We ran r²SCAN+D3(BJ)-ATM on tetragonal Zn<sub>2</sub>SnSe<sub>4</sub> [P-42m] and found that its CBM effective mass is 0.15 m₀. We ran r2SCAN meta-GGA on tetragonal BaAcGaO<sub>4</sub> [I4mm] and found that its CBM effective mass is 0.53 m₀. When Rb2PBr5 [I4mm] is calculated with r2SCAN meta-GGA, the CBM effective mass is 0.63 m₀. We ran PBEsol+D3(BJ) on triclinic Ba<sub>4</sub>Ge<sub>2</sub>SeS<sub>7</sub> [P1] (remark: doubtful) and found that its CBM effective mass is 0.71 m₀. When rhombohedral Bi<sub>2</sub>Sc<sub>2</sub>STe<sub>5</sub> [R3m] is calculated with DFT-LDA, the CBM effective mass is 0.52 m₀. We ran BEEF-vdW on tetragonal HfTi<sub>2</sub>Pt<sub>4</sub>P<sub>4</sub> [I-42m] and found that its CBM effective mass is 0.70 m₀. We ran DFT (PBEsol) on SrPtO3 [Cmcm] and found that its CBM effective mass is 1.24 m₀. When rhombohedral HfSn<sub>2</sub>S<sub>3</sub>Se<sub>3</sub> [R3] is calculated with rVV10, the CBM effective mass is 0.50 m₀. We ran DFT-LDA on monoclinic pentalithium aluminate [P2/m] and found that its CBM effective mass is 0.61 m₀. When monoclinic Ba<sub>3</sub>SrHf<sub>2</sub>S<sub>8</sub> [C2] is calculated with r2SCAN meta-GGA, the CBM effective mass is 2.05 m₀. When monoclinic SrZnAl<sub>2</sub>O<sub>5</sub> [C2] is calculated with DFT (PBEsol), the CBM effective mass is 0.36 m₀. When tetragonal LaLuNb<sub>2</sub>O<sub>8</sub> [I-4] is calculated with DFT (PBEsol) (remark: doubtful), the CBM effective mass is 3.49 m₀. We ran DFT (PBEsol) on hexagonal Li<sub>6</sub>SbAs [P-6m2] (superlattice period 1 + 1) and found that its CBM effective mass is 0.28 m₀. We ran DFT-LDA on tetragonal Be<sub>2</sub>CuGaSe<sub>4</sub> [I-42m] and found that its CBM effective mass is 0.15 m₀. We ran N12 on Si2SeS2 [Cc] (remark: doubtful) and found that its CBM effective mass is 1.32 m₀. We ran rev-vdW-DF2 on triclinic Cs<sub>2</sub>K<sub>2</sub>AgAuSb<sub>2</sub> [P-1] and found that its CBM effective mass is 0.34 m₀. When rocksalt sodium bromide [Fm-3m] (+2% [110] uniaxial strain) is calculated with DFT (PBEsol), the CBM effective mass is 0.31 m₀. When AuPO4 [I-4] is calculated with DFT-LDA, the CBM effective mass is 4.02 m₀. We ran DFT-LDA on orthorhombic BiAsS<sub>3</sub> [Pmn2<sub>1</sub>] and found that its CBM effective mass is 0.42 m₀. When monoclinic KAgZn<sub>3</sub>S<sub>4</sub> [Cm] is calculated with DFT-LDA, the CBM effective mass is 0.20 m₀. When monoclinic Sb<sub>8</sub>Te<sub>3</sub>S<sub>9</sub> [Pm] is calculated with r²SCAN+D3(BJ), the CBM effective mass is 0.43 m₀. We ran optB88-vdW on Cd4SbAsBr2 [I-4] and found that its CBM effective mass is 0.06 m₀. When YTaO4 [I-4m2] is calculated with DFT (PBEsol) (remark: doubtful), the CBM effective mass is 0.48 m₀. We ran DFT-LDA on monoclinic Na<sub>2</sub>CdGeSe<sub>3</sub>S [Cm] and found that its CBM effective mass is 0.40 m₀.